formula  symmetry  system  functional  calculated energy gap [eV]
GeSi3  R-3, no. 148  -0.5% equibiaxial strain in (0001)  LAK  0.00